First-principles data

rev-vdW-DF2 predicts that BN adsorbed on the Ru (0001) facet has a q_Bader(ads) of -0.71 e, a work-function difference between the surface with and without the adsorbate, one adsorbate per 1.02 nm² of 0.10 eV and a largest harmonic frequency of the adsorbed species of 1155 cm^-1. rev-vdW-DF2 predicts that CH2 on CH3-precovered Mo(110) (7.1 CH3/nm²) (slab area 1.12 × 10⁻¹⁴ cm² per cell) (remark: the layer rearranges into a higher form than its reference, and a lower one may exist) has a q_Bader(ads) of -0.78 e, an adsorption-induced work function shift Δφ of 0.00 eV and a largest harmonic frequency of the adsorbed species of 2934 cm^-1. r2SCAN+rVV10 predicts that Ti(NMe2)4 adsorbed on bare NiAl(110) (intact molecule, surface coverage 1.08 nm^-2) has a total Bader charge summed over the adsorbate atoms, net of nuclear charge of -0.54 e and a ΔWF on adsorption of -1.80 eV. r2SCAN+rVV10 predicts that HfCp(NMe2)3 adsorbed on fluorinated monoclinic ZrO2(-111), with 18.0 F per nm² (intact molecule, surface coverage 0.75 nm^-2) (remark: the surface is metastable, as it has a lower form; a bond of the surface opens) has a total Bader charge summed over the adsorbate atoms, net of nuclear charge of 0.34 e and an adsorption-induced vacuum level shift of -2.22 eV. rev-vdW-DF2 predicts that SiN(CH3)2(ads) on PtSi(011) (b < a < c setting) with outermost Si layer has a q_Bader(ads) of 0.00 e, a work-function difference between the surface with and without the adsorbate, one adsorbate per 1.58 nm² of -0.61 eV and a largest harmonic frequency of the adsorbed species of 3020 cm^-1. r2SCAN+rVV10 gives CO adsorbed on clean cubic TaN(100) (distorted) (intact molecule, surface coverage 0.65 nm^-2) (remark: the thin slab distorts; the surface is metastable, as it has a lower form; at best metastable, as a reacted form is lower in r2SCAN+rVV10; a bond of the surface opens) a total Bader charge summed over the adsorbate atoms, net of nuclear charge of 0.67 e and a ΔWF on adsorption of -0.52 eV. r2SCAN+rVV10 predicts that atomic F adsorbed on amorphous HfO2 with 6.7 F per nm² (θ = 0.84 nm⁻²) (remark: one small patch, and a learned potential made the glass; the surface is metastable, as it has a lower form) has a total Bader charge summed over the adsorbate atoms, net of nuclear charge of -0.73 e, an adsorption-induced vacuum level shift of 0.64 eV and an absolute value of the Hirshfeld magnetic moment on the adsorbate of 0.00 μ_B. rev-vdW-DF2 gives the BHOC(CF3)(CHC(CF3)(O)) adsorbate on Cu(111) a q_Bader(ads) of -1.01 e, a work-function difference between the surface with and without the adsorbate, one adsorbate per 1.41 nm² of 0.31 eV and a largest harmonic frequency of the adsorbed species of 3086 cm^-1. r2SCAN+rVV10 predicts that SO2 adsorbed on Si(100)-(2×1), with one Cl on each dimer atom (coverage 0.85 per nm², intact) (remark: at best metastable, as a reacted form is lower in r2SCAN+rVV10) has a total Bader charge summed over the adsorbate atoms, net of nuclear charge of -0.01 e and an adsorption-induced vacuum level shift of 0.00 eV. rev-vdW-DF2 gives COOH adsorbate on Ni-terminated δ-Ni2Si(100) (lattice axes b < a < c) a q_Bader(ads) of -0.45 e, a work-function difference between the surface with and without the adsorbate, one adsorbate per 1.05 nm² of -0.17 eV and a largest harmonic frequency of the adsorbed species of 3468 cm^-1. r2SCAN+rVV10 predicts that PCl3 adsorbed on bare CoSi2(111), ending in a Si-Co-Si trilayer (coverage 0.91 per nm², intact) (remark: at best metastable, as a reacted form is lower in r2SCAN+rVV10) has a total Bader charge summed over the adsorbate atoms, net of nuclear charge of -0.13 e and a ΔWF on adsorption of -0.15 eV. rev-vdW-DF2 gives adsorbed SiH3Cl on tetragonal MoSi2(112) (Si termination, 12.1 O/nm² preadsorbed) (slab area 1.24 × 10⁻¹⁴ cm² per cell) (remark: the surface itself rearranges; the layer has a lower arrangement that the search missed; may include a further rebuilding of the surface) a q_Bader(ads) of 0.09 e, an adsorption-induced work function shift Δφ of -0.86 eV and a largest harmonic frequency of the adsorbed species of 2248 cm^-1.